Calculated properties

Within HSE06 + one-dimensional multiphonon theory, a defect pair of an O vacancy defect and an O vacancy defect (Vac_O–Vac_O) in InGaZnO4 [P2/m] (ordered-cation model, O site with local environment In×3, Zn×1, mean 2.12 Å, and O site with local environment In×3, Zn×1, mean 2.12 Å, N↑ − N↓ equivalent to 1 μB at q = +1 and 0 μB at q = 0, q = 0 not in its lowest-energy configuration but a metastable one) (remark: one charge is never the lowest (negative U); other routes probably dominate; such values missed their lab check badly, and real capture can be far faster) is found to have an electron trapping cross-section at 300 K, direct multiphonon mechanism, trap charge +1 before capture of 1.5e-19 cm², an electron trapping cross-section at 150 K, direct multiphonon mechanism, trap charge +1 before capture of 1e-22 cm², an electron trapping cross-section at 450 K, direct multiphonon mechanism, trap charge +1 before capture of 1.8e-18 cm², an electron trapping coefficient at 300 K via direct multiphonon emission, trap charge state +1 prior to capture of 3.4e-12 cm³/s and an Ea of the electron capture cross section around 300 K, defect initially in charge state +1 of 0.19 eV. 1,3-cyclohexadiene adsorbed on Ru(10-11) (0.93 nm² cell, chd: 1,3-cyclohexadiene) was studied in RPBE//rev-vdW-DF2 (remark: not checked against measurements; at best metastable in rev-vdW-DF2), where its average adsorption energy per adsorbate at a coverage of 1.1 nm⁻² (negative if bound) equals -0.89 eV. Within PBEsol (partly with r2SCAN force constants) + T-matrix and Boltzmann transport, a Ni interstitial (Ni_i) in Si (with 1 × 10²⁰ cm⁻³ of charge-neutral defects) (remark: the same calculation in r2SCAN missed its lab check; rough, as an atom is too loosely held to be harmonic) is found to have a mean phonon-defect scattering rate at 1 THz (force-constant perturbation only) of 0.036 ns⁻¹, a mean phonon-defect scattering rate at 1.5 THz (force-constant perturbation only) of 0.22 ns⁻¹, a mean phonon-defect scattering rate at 2 THz (force-constant perturbation only) of 0.92 ns⁻¹, a mean phonon-defect scattering rate at 3 THz (force-constant perturbation only) of 35 ns⁻¹, a mean phonon-defect scattering rate at 4 THz (force-constant perturbation only) of 65 ns⁻¹ and a mean phonon-defect scattering rate at 6 THz (force-constant perturbation only) of 76 ns⁻¹. Within HSE06 ΔSCF on r2SCAN+rVV10 geometries, an O atom (bonded to Ru; one of 2 alike) of intact adsorbed RuO4 on monoclinic HfO2(-111) hydroxylated to 2.3 bridged and 2.3 terminal OH groups/nm² (surface coverage 0.76 nm⁻²) (remark: not checked against measurements; less sure, as electrons probably drifted into a level that the hole pulls down) is found to have an O 1s core-level shift (CLS) from the line of O bound to Ru in gas-phase RuO4 of -2.98 eV. Within r2SCAN+rVV10, SiH2Cl2 adsorbed on bare Ir(111) (coverage 0.98 per nm², reacted: split into SiCl2 (on Ir) and 2 × H (on Ir), 2 Si-H bonds opened) is found to have a non-local van der Waals contribution to the adsorption energy of -0.50 eV. Within r2SCAN ΔSCF, S on O's site next to a vacancy of Si in alpha-quartz SiO2 [P3221] (charge 0, atom: O with 1 S at 1.62 Å and 1 Si at 1.69 Å, 1.5 Å from the defect) (remark: such values missed their lab check) is found to have an O 1s core-level shift (CLS) referenced to the ideal bulk crystal of 0.91 eV, an initial-state O 1s binding-energy shift with respect to the pristine crystal of 1.64 eV and a screening contribution to the O 1s binding-energy shift with respect to the pristine crystal of -0.73 eV. Within r²SCAN, Pt [Fm-3m] (in shear on (111) along [-1-12], other stresses relaxed) (remark: not checked against measurements; a lower, probably false magnetic state was set aside; sensitive to the electronic smearing; in r2SCAN an instability sets in before the peak) is found to have an engineering shear strain γ at the ideal shear strength of 14 %. the aqueous cleavage of the Si-Cl bond of Si(SiH3)3-Cl (a cluster model of silicon after a halogen's etch) by water (helped by HF) (3 further explicit waters, etchant at 1 mol/L, associative path) was studied in ωB97M-V/SMD//B3LYP-D4 (remark: this method missed its lab check; the vibrations don't confirm a saddle), where its relative electronic energy of TS1 (Si–O bond forming, separated reactants = 0) equals -25.1 kJ/mol. the dissociative attachment process e + VBr3 → Br⁻ + VBr2 in the gas phase was studied in PBE0-D3(BJ)//ωB97X-D3(BJ) (remark: not checked against measurements), where its Eth (thermochemical, 0 K) equals -0.40 eV. Within rev-vdW-DF2, I in place of one Ti atom in the top plane of the Si/Ti-terminated C54-TiSi2(131) surface (iodine atom shifts off its nominal site on relaxing, crystal axes a < b < c) (remark: this method missed its lab check on pure metals; metastable, as the impurity lies lower away from the site; reference state: metastable, as a structure with a displaced host atom lies lower) is found to have a solute segregation energy (zero at the corresponding site 4.6 Å deep, negative where this site is more stable) of -6.00 eV. BaCuSn2 [Cmcm] (DFT-r2SCAN optimised structure, c0 < a0 < b0) was studied in r2SCAN + SOC + Boltzmann transport with a constant mean free path (remark: not checked against measurements), where its three-axis-averaged transverse orbital Δρ/ρ(0) at Bℓ = 100 T nm (ℓ the mean free path) equals 3.2 %, its three-axis-averaged transverse orbital Δρ/ρ(0) at Bℓ = 1000 T nm (ℓ the mean free path) equals 82 %, its ordinary (orbital) longitudinal magnetoresistance averaged over three axes at a field–mean-free-path product of 100 T nm equals 1.3 % and its ordinary (orbital) longitudinal magnetoresistance averaged over three axes at a field–mean-free-path product of 1000 T nm equals 17 %. Migration of the F interstitial in Ni2Si [Pnma] (highest saddle point along the three-dimensional migration path, F adjacent to 2 Si and 4 Ni) was studied in r²SCAN (remark: rough, from a coarse k-mesh), where its relaxation volume equals 13.7 Å^3. Within HSE06, P on C's site next to a vacancy of C in 4H-SiC [P63mc] (in its lowest form at each charge) (remark: its two charges lie on unlike sites or axes; not checked against measurements) is found to have a (+1/-1) charge transition level above the VBM at -1.5% hydrostatic volume change of 2.307 eV, a (+1/-1) charge transition level above the VBM at +1.5% hydrostatic volume change of 2.280 eV, a CTL (+1/-1) referenced to the valence band edge, -2% in-plane biaxial strain on (001) of 2.188 eV, a CTL (+1/-1) referenced to the valence band edge, +2% in-plane biaxial strain on (001) of 2.253 eV, an ε(+1/-1) − E_VBM for the lowest-energy orientation under [100] uniaxial stress at -1% strain of 2.238 eV and an ε(+1/-1) − E_VBM for the lowest-energy orientation under [100] uniaxial stress at +1% strain of 2.231 eV. Within r2SCAN+rVV10, an unsupported (010) thin film of β-phase (C2/m) Ga2O3 with a thickness of 7 cation layers (indexed with a = 12.2 Å, b = 3.0 Å, c = 5.8 Å, no adsorbates) (remark: not checked against measurements; it may have no barrier to the lower form; only metastable) is found to have an average Bader charge per cation in cation layer 7 from the higher-E_vac surface of 1.84 e. Within r²SCAN, a Zn atom (neighbours O at 1.91, 1.97, 2.03, 2.09 and 2.47 Å; nearest metal In at 2.91 Å; 4.85 Å from the defect) at an O vacancy (charge +1; the missing O was bonded to 2 In and 1 Ga; nearest metals In at 1.7 Å, Ga at 1.8 Å, In at 2.5 Å, Ga at 2.9 Å and Zn at 3.0 Å) in amorphous In-Ga-Zn oxide (In:Ga:Zn = 2:3:1) (remark: a learned potential made the glass; this form is never the stable one in HSE06) is found to have a s contribution to the local spin moment in the PAW sphere of 0.003 electrons, a p component of the local spin magnetization in the PAW sphere of 0.003 electrons and a d component of the site-projected spin magnetisation (PAW sphere) of 0.002 electrons. H adatom on Mo(110) precovered with 5.3 H atoms per nm² (A = 1.12 nm²) was studied in optB88-vdW//rev-vdW-DF2 (remark: the same calculation in rev-vdW-DF2 missed its lab check on clean surfaces), where its ΔEf (vs. H2(g)) equals -0.84 eV and its change in adsorption energy relative to the clean surface (positive = weaker binding) equals -0.17 eV.